Simulation summary

hydroxylated (0001) surface of hexagonal La2O3 with 10.0 OH groups per nm², I atom (in H2ISi; bonded to Si) of reacted SiH2I2 (split into H2ISi (on O) and I (on La)), surface coverage 0.83 nm⁻²; HSE06 ΔSCF on r2SCAN+rVV10 geometries (remark: not checked against measurements; one of several forms of this termination; the surface is metastable, as it has a lower form; other products may be lower; a little less sure, as it converged slowly); chemical shift ΔEb of the iodine 3d5/2 binding energy relative to iodine bonded to silicon in SiH2I2 vapour -2.76 eV